DFT results

With r2SCAN shifted to the HSE06 gap, we obtain for Ca1 O11 P4 (P2₁/c) a n(0) of 1.50, an ε_∞ of 2.26, a refractive index at 589 nm of 1.51, a birefringence in the long-wavelength limit of 0.027, a birefringence at 589 nm of 0.028 and an Abbe value of 80. As measured, Ca1 O11 P4 (phase not stated) has a refractive index of 1.47 (at 589 nm, least principal value).

Calculations on Cd1 Cr4 Fe1 S8 (F4̄3m) with r2SCAN shifted to the HSE06 gap yield a n(0) of 2.74, an ε_∞ of 7.52, a refractive index at 589 nm of 3.36, a threshold energy for direct absorption of 1 per micrometer of 2.06 eV, a computed absorption onset energy minus bandgap of 0.24 eV and a threshold energy for direct absorption of 10 per micrometer of 2.21 eV.

Calculations on TlLuSe2 (R-3m) with r2SCAN+rVV10 shifted to the HSE06 gap yield a n(0) of 2.77, an ε_∞ of 7.70, a refractive index at 589 nm of 3.03, a birefringence in the long-wavelength limit of 0.126, a birefringence at 589 nm of 0.165 and a threshold energy for direct absorption of 1 per micrometer of 2.99 eV.

Calculations on MnTe (Pnma) with r2SCAN+rVV10 shifted to the HSE06 gap yield a n(0) of 2.59, an ε_∞ of 6.70, a refractive index at 589 nm of 2.84, a birefringence in the long-wavelength limit of 0.060, a birefringence at 589 nm of 0.100 and an Abbe value of 7.3. In experiments on MnTe (P63/mmc), the refractive index is 3.26 (at 589 nm). In experiments on MnTe (hexagonal, P63/mmc), the electronic permittivity is 11.5 (single crystal, 300 K, unpolarised light, Kramers-Kronig of IR reflectance).

With r2SCAN shifted to the HSE06 gap, we obtain for Cu1 S1 Se2 Sm1 Sr1 (Cmcm) a n(0) of 2.55, an ε_∞ of 6.49, a refractive index at 589 nm of 2.76, a birefringence in the long-wavelength limit of 0.072, a birefringence at 589 nm of 0.079 and a threshold energy for direct absorption of 1 per micrometer of 2.54 eV.

With r2SCAN+rVV10 shifted to the HSE06 gap, we obtain for Br3 Cl3 I1 Nb3 Se1 (P3m1) a n(0) of 2.60, an ε_∞ of 6.78, a refractive index at 589 nm of 2.45, a birefringence in the long-wavelength limit of 0.370, a birefringence at 589 nm of 0.270 and a threshold energy for direct absorption of 1 per micrometer of 1.63 eV.

With r2SCAN shifted to the HSE06 gap, we obtain for Cd1 O8 P2 Pd2 (Fddd) a n(0) of 1.96, an ε_∞ of 3.83, a refractive index at 589 nm of 2.02, a birefringence in the long-wavelength limit of 0.098, a birefringence at 589 nm of 0.118 and a threshold energy for direct absorption of 1 per micrometer of 3.06 eV.

With r2SCAN+rVV10 shifted to the HSE06 gap, we obtain for Ag2 Br8 Pt1 (C2/m) a n(0) of 2.42, an ε_∞ of 5.86, a refractive index at 589 nm of 3.39, a birefringence in the long-wavelength limit of 0.814, a birefringence at 589 nm of 2.515 and a threshold energy for direct absorption of 1 per micrometer of 2.02 eV.

Calculations on Ba2 Cl8 K1 Mn1 (P1̄) with r2SCAN+U+rVV10 shifted to the HSE06 gap yield a n(0) of 1.86, an ε_∞ of 3.46, a refractive index at 589 nm of 2.31, a birefringence in the long-wavelength limit of 0.193, a birefringence at 589 nm of 0.659 and a threshold energy for direct absorption of 1 per micrometer of 2.10 eV.

With r2SCAN shifted to the HSE06 gap, we obtain for Cs1 F6 Na1 Sn1 (Pbcn) a n(0) of 1.43, an ε_∞ of 2.04, a refractive index at 589 nm of 1.44, a birefringence in the long-wavelength limit of 0.003, a birefringence at 589 nm of 0.003 and an Abbe value of 89.

Calculations on Fe1 In2 O6 Sn1 (P1) with r2SCAN+U shifted to the HSE06 gap yield a n(0) of 2.06, an ε_∞ of 4.24, a refractive index at 589 nm of 2.12, a birefringence in the long-wavelength limit of 0.045, a birefringence at 589 nm of 0.052 and a threshold energy for direct absorption of 1 per micrometer of 2.81 eV.

Calculations on C₁₉H₁₆N₂O₂ (P1̄) with r2SCAN+rVV10 shifted to the HSE06 gap yield a n(0) of 1.82, an ε_∞ of 3.33, a refractive index at 589 nm of 1.89, a birefringence in the long-wavelength limit of 0.459, a birefringence at 589 nm of 0.553 and an Abbe value of 15.

With r2SCAN+U shifted to the HSE06 gap, we obtain for Mg1 Mn3 O8 Ti1 (Cm) a n(0) of 2.17, an ε_∞ of 4.70, a refractive index at 589 nm of 2.28, a birefringence in the long-wavelength limit of 0.200, a birefringence at 589 nm of 0.213 and a threshold energy for direct absorption of 1 per micrometer of 2.69 eV.

With r2SCAN shifted to the HSE06 gap, we obtain for Cu1 F4 Tl2 (I4/mmm) a n(0) of 1.78, an ε_∞ of 3.15, a refractive index at 589 nm of 1.81, a birefringence in the long-wavelength limit of 0.005, a birefringence at 589 nm of 0.004 and an Abbe value of 34.

Calculations on As1 Ca1 S1 Y1 (R3m) with r2SCAN shifted to the HSE06 gap yield a n(0) of 2.81, an ε_∞ of 7.92, a refractive index at 589 nm of 3.40, a birefringence in the long-wavelength limit of 0.128, a birefringence at 589 nm of 0.142 and a threshold energy for direct absorption of 1 per micrometer of 1.80 eV.

With r2SCAN shifted to the HSE06 gap, we obtain for Sr2CaMoO6 (Fm-3m) a n(0) of 2.10, an ε_∞ of 4.42, a refractive index at 589 nm of 2.18, an Abbe value of 17, a threshold energy for direct absorption of 1 per micrometer of 3.83 eV and a computed absorption onset energy minus bandgap of 0.41 eV.

With r2SCAN+rVV10 shifted to the HSE06 gap, we obtain for Ag1 La1 Sr1 Te3 (P2₁/m) a n(0) of 2.74, an ε_∞ of 7.49, a refractive index at 589 nm of 3.13, a birefringence in the long-wavelength limit of 0.031, a birefringence at 589 nm of 0.066 and a threshold energy for direct absorption of 1 per micrometer of 2.09 eV.

With r2SCAN+rVV10 shifted to the HSE06 gap, we obtain for C₁₂H₁₂Dy₂N₂O₁₆ (P1̄) a n(0) of 1.66, an ε_∞ of 2.77, a refractive index at 589 nm of 1.69, a birefringence in the long-wavelength limit of 0.140, a birefringence at 589 nm of 0.149 and an Abbe value of 47.

With r2SCAN+rVV10 shifted to the HSE06 gap, we obtain for As2 Fr2 In2 O1 (C2/m) a n(0) of 2.65, an ε_∞ of 7.01, a refractive index at 589 nm of 3.01, a birefringence in the long-wavelength limit of 0.399, a birefringence at 589 nm of 0.661 and a threshold energy for direct absorption of 1 per micrometer of 1.52 eV.

With r2SCAN+U shifted to the HSE06 gap, we obtain for Fe1 Np1 O6 Rb2 (Fm3̄m) a n(0) of 2.31, an ε_∞ of 5.32, a refractive index at 589 nm of 2.46, a threshold energy for direct absorption of 1 per micrometer of 3.08 eV, a computed absorption onset energy minus bandgap of 0.66 eV and a threshold energy for direct absorption of 10 per micrometer of 3.49 eV.

With r2SCAN shifted to the HSE06 gap+SOC, we obtain for Bi2O2S (C2/c) a n(0) of 2.93, an ε_∞ of 8.60, a refractive index at 589 nm of 3.64, a birefringence in the long-wavelength limit of 0.450, a birefringence at 589 nm of 1.073 and a threshold energy for direct absorption of 1 per micrometer of 1.92 eV.

Calculations on MnTi2S6 (C2/m) with r2SCAN+rVV10 shifted to the HSE06 gap yield a n(0) of 3.77, an ε_∞ of 14.2, a refractive index at 589 nm of 3.93, a birefringence in the long-wavelength limit of 1.213, a birefringence at 589 nm of 0.688 and a threshold energy for direct absorption of 1 per micrometer of 0.96 eV.

With r2SCAN+U shifted to the HSE06 gap, we obtain for As2 Ni2 O8 Ra1 (R3̄) a n(0) of 1.83, an ε_∞ of 3.34, a refractive index at 589 nm of 1.86, a birefringence in the long-wavelength limit of 0.023, a birefringence at 589 nm of 0.026 and an Abbe value of 44.

Calculations on Cs1 F6 K5 (C2/m) with r2SCAN shifted to the HSE06 gap yield a n(0) of 1.42, an ε_∞ of 2.03, a refractive index at 589 nm of 1.43, a birefringence in the long-wavelength limit of 0.001, a birefringence at 589 nm of 0.001 and an Abbe value of 91.